RPBE ΔSCF on r²SCAN+rVV10 geometries predicts that a surface Ni atom (bonded to 6 Si, and to Ti of the adsorbate; 1.2 Å below the adsorbate-free surface's top heavy atom; one of 2 alike) beside reacted TiCl4 (split into Cl3Ti (on Ni and Si) and Cl (on Si)) on clean NiSi(010) (Pnma setting, b the shortest axis) (adsorption density 0.89 nm⁻²) (remark: its lab check passed, but had no case like this; the thin slab distorts; the surface is metastable, as it has a lower form; other products may be lower) has a Ni 2p3/2 chemical shift referenced to the substrate's own Ni 2p3/2 line of -0.49 eV.